Calculated properties

Within HSE06//r²SCAN+rVV10, a single Ti adatom on monolayer WSe2 (remark: the same calculation in r2SCAN+rVV10 missed its lab check on barriers) is found to have an Ed (hopping, easiest direction) of 0.208 eV.